| Crystal | Space group | Method | ΔE relative to P4132 [meV/atom] |
|---|---|---|---|
| Mn | Fm-3m | SevenNet-l3i5 (machine-learned potential) | 19.39 |